First-principles data

At the DFT (r2SCAN) level, CoRh2Ge4 (C2/m) shows a second-order elastic constant C11 of 201 GPa, a second-order elastic constant C12 of 100 GPa, a second-order elastic constant C13 of 65.8 GPa, a second-order elastic constant C22 of 153 GPa, a second-order elastic constant C23 of 111 GPa and a second-order elastic constant C33 of 239 GPa.

At the DFT (r2SCAN) level, GaNi4Fe (C2/m, monoclinic) shows a second-order elastic constant C11 of 332 GPa, a second-order elastic constant C12 of 111 GPa, a second-order elastic constant C13 of 146 GPa, a second-order elastic constant C22 of 304 GPa, a second-order elastic constant C23 of 156 GPa and a second-order elastic constant C33 of 281 GPa.